Simulation summary

crystal; symmetry; theory; volume [Å³/atom]
HfTi2Se6; R-3; r2SCAN+D4; 23.5